{"formula": "gas-phase reaction B(OH) → B + OH", "xc": "a collision-limit estimate on PBE0-D3(BJ)", "remark": "not checked against measurements", "log10 of an upper bound on the high-pressure rate constant in s⁻¹ (200 °C)": -55.3, "log10 of an upper bound on the high-pressure rate constant in s⁻¹ (300 °C)": -42.8, "log10 of an upper bound on the high-pressure rate constant in s⁻¹ (400 °C)": -34.0}
{"formula": "gas-phase reaction FeCp(SiH3)(CO)2 → FeCp(CO)2 + SiH3", "xc": "a collision-limit estimate on ωB97M(2)//PBE0-D3(BJ)", "remark": "not checked against measurements; far from the other functionals", "log10 of an upper bound on the high-pressure rate constant in s⁻¹ (200 °C)": -18.3, "log10 of an upper bound on the high-pressure rate constant in s⁻¹ (300 °C)": -11.8, "log10 of an upper bound on the high-pressure rate constant in s⁻¹ (400 °C)": -7.2}